{"compound": "tetragonal AgAlGeS4", "space_group": "I-4, #82", "system": "neutral vacant Al site, 35-atom cell, chemical potentials of the pure elements", "method": "DFT (r2SCAN)", "defect formation energy [eV]": 6.5}